DFT results

At the PBEsol+D3(BJ) level, rhombohedral Sr6SiGeN6 (R3) (remark: doubtful: it includes the strain energy of another functional's geometry) shows a formation energy referenced to the R-3 phases of Sr3GeN3 and Sr3SiN3 of -6.018 meV per atom.